First-principles data

With DFT-r2SCAN, we obtain for an O atom (bonded to 1 In, 1 Ga and 2 Zn; 3.77 Å from the defect) at interstitial H (charge -1; as a hydroxyl; nearest metals Zn at 2.5 Å, In at 2.6 Å, Zn at 2.9 Å, In at 2.9 Å and Zn at 3.4 Å) in amorphous In-Ga-Zn oxide (In:Ga:Zn = 1:1:4) (remark: such values missed their lab check; a learned potential made the glass; metals trap two of the electrons, and in HSE06 such forms are almost never as stable as charge +1; includes a lasting rearrangement of the glass) a quadrupole coupling C_Q of ¹⁷O of -2.14 MHz and a field-gradient asymmetry η of 0.80. Calculations on an O atom (bonded to 4 In; to 3 In without the defect; 3.04 Å from the defect) at an O vacancy (charge 0; the missing O was bonded to 3 In; nearest metals In at 1.5 Å, In at 2.2 Å, In at 2.6 Å, In at 3.5 Å and Zn at 3.5 Å) in amorphous In-Ga-Zn oxide (In:Ga:Zn = 5:1:6) with HSE06 on r2SCAN geometries (remark: such values missed their lab check; a learned potential made the glass; includes a lasting rearrangement of the glass) yield a quadrupole coupling C_Q of ¹⁷O of -3.15 MHz.